| Crystal | Symmetry | Method | avg. mh* [mₑ] |
|---|---|---|---|
| CaCl2 | Fm-3m, cubic | r2SCAN, without spin-orbit coupling, averaged at 300 K, over all directions | 1.00 |